Calculated properties

[MACE-MPA-0+D3(BJ) (machine-learned potential)] Ca₃BSbO₃ (space group P6₃/mmc): volume = 17.7 Å³ per atom